Calculated properties

Crystal & Symmetry & Case & Theory & Remark & Result & experiment \\
\hline
S1 Se1 W1 & - & free-standing 2D crystal, -0.75% uniaxial strain along the shortest lattice vector & WC & - & theoretical smallest direct gap 1.926 eV & - \\
β-trisilicon tetranitride & - & ε_biax = -0.5% in the (10-10) plane & PBE0@PBE & - & theoretical smallest direct gap 6.777 eV & unstrained Si3N4 (γ, spinel, Fd-3m): band gap = 5.05 eV \\
Co1 Ir1 Ni1 Si6 & I4mm, No. 107 & - & DFT-LDA & - & density of states within about 0.2 eV of the Fermi level 0.278 states/eV per atom & - \\
Ag1 H2 K1 O2 & Pm, No. 6 & - & PBE+D3(BJ) & doubtful: it relaxed to a cell whose proportions differ from the given one's by over 8% & mean electron mass 0.46 electron masses & - \\
N1 Ti1 W1 & P3m1, No. 156 & - & DFT (PBEsol) & - & lowest optical phonon at the zone centre (negative if imaginary) 174.5 cm⁻¹ & - \\
ZrTiSiGe & Pmm2 & - & DFT (r2SCAN) & doubtful: it includes the strain energy of another functional's geometry & energy of formation -0.54 eV per atom & - \\
Se3 Sn1 Sr1 & P63mc, No. 186 & - & DFT (PBE) & - & volume 30.0 Å³ per atom & - \\
zinc-blende GaSb & F-43m & +3% uniaxial strain along [111] & DFT (r2SCAN) & - & volume 29.4 Å³ per atom & - \\
Sr3LuFeO6 & R-3c & - & PBE+U & - & net moment 0.00 μB per atom & - \\
CuAu-ordered GaAlAs2 & P-4m2 & - & DFT (PBEsol) & without LO-TO splitting & top optical phonon 369 cm⁻¹ & - \\
NaLaTi2O6 (sodium lanthanum titanate) & I-42m, No. 121 & ε_biax = -2.4% in the (001) plane & hybrid DFT (HSE06) & - & theoretical band gap 3.63 eV & - \\
Ga1 N2 Sc1 & P3m1, No. 156 & - & GW (G0W0@PBE) & - & theoretical band gap 3.21 eV & - \\
Al1 Ga1 P2 & P3m1, No. 156 & P = 0.5 GPa & PET-OMat-S (machine-learned potential) & - & volume 20.8 Å³ per atom & - \\
As3 Ca5 H1 & P63/mcm, No. 193 & ε_biax = -1% in the (0001) plane & DFT (PBEsol) & - & strain normal to the (0001) plane 0.653 % & - \\
Mo1 S2 Se2 W1 & - & free-standing 2D crystal, strained +1.5% along both in-plane axes & DFT (PBEsol) & - & ionization potential 5.57 eV & - \\
CdTiCl6 & - & sheet & hybrid DFT (HSE06) & - & theoretical smallest direct gap 3.391 eV & - \\
H7 Re1 Sr3 & P63/mmc, No. 194 & - & DFT (PBEsol) & - & lattice constant a 5.429 Å; lattice constant c 12.90 Å; density 4.602 g/cm³; mean distance to the nearest neighbour 2.033 Å; shortest distance from H to its first shell of neighbours 1.793 Å; longest distance from H to its first shell of neighbours 2.409 Å & - \\
Be1 Br1 I1 & Ima2, No. 46 & - & HSE06@PBE & - & theoretical smallest direct gap 5.471 eV & - \\
Pb3 Sn1 Te4 & P4/mmm, No. 123 & ε_biax = +2.4% in the (001) plane & GFN1-xTB (tight binding) & - & volume 30.4 Å³ per atom & - \\
Sr2MnVO6 & P4/mmm & - & DFT (PBEsol) & - & density of states within about 0.2 eV of the Fermi level 0.204 states/eV per atom; spin polarisation near the Fermi level -22.51 %; largest spin moment on one atom 2.595 μB & - \\
ScTaO4 & P-4m2 & - & hybrid DFT (HSE06) & - & theoretical band gap 4.07 eV & - \\
Br1 Cu1 In2 Se3 & P1, No. 1 & ε_[100] = +1%, uniaxial & DFT-LDA & - & theoretical smallest direct gap 0.528 eV & - \\
Al3 As1 P2 & P3m1, No. 156 & ε_biax = +0.8% in the (0001) plane & revPBE+D3(BJ) & - & mean electron mass 0.33 electron masses & - \\
CuGaO2 (copper(I) gallium oxide) & P3m1, No. 156 & P = 6 GPa & r2SCAN+D4 & doubtful: the average over energy may be far from the value at the Fermi level itself, and can even change the other way & density of states within about 0.2 eV of the Fermi level 0.377 states/eV per atom & - \\
beta-chromic phosphate & - & (001) biaxial strain, ε_∥ = +3%, ε_⊥ = 0 & DFT (PBEsol) & not the ground state & mean electron mass 1.25 electron masses & - \\
Co4 Nb1 Ta1 & F-43m, No. 216 & - & DFT (PBEsol) & - & energy of formation -0.23 eV per atom & - \\
Ca1 Na1 O2 & P4/mmm, No. 123 & - & DFT (PBE) & - & density of states within about 0.2 eV of the Fermi level 1.619 states/eV per atom; mean Fermi velocity 0.975 10⁵ m/s & - \\
GaAl4As4Sb & R3m & -0.8% biaxial strain in the (0001) plane & DFT (PBE) & - & theoretical smallest direct gap 0.178 eV & - \\
Sn4Te3Se & - & sheet & DFT-LDA & - & theoretical smallest direct gap 0.737 eV & - \\
GaN (gallium(III) nitride) & - & - & DFT (PBE) & - & static permittivity 10.9 & static permittivity = 8.9 (2H) \\
SrAl2HfO6 & R32 & - & HSE06@PBE & - & theoretical band gap 5.65 eV & - \\
Pb2ZrTiO6 (lead zirconate titanate 50/50) & R3m, No. 160 & - & AM05 & - & mean electron mass 1.15 electron masses & - \\